Computed values

[one-shot HSE06 on r2SCAN+rVV10 orbitals and geometries] free-standing (010) slab of polar orthorhombic (Pca21) HfO2 with 4 cation layers, polar axis along c, 2 O per surface replaced by 2 F each, per 26 Å² cell (remark: not checked against measurements; it may have no barrier to the lower form; only metastable): surface energy (mean of both faces, relative to the crystal and free HF and H2O at 0 K) = -0.93 J/m2, energy relative to the bulk monoclinic (P21/c) phase and free HF and H2O at 0 K = -307.9 meV per cation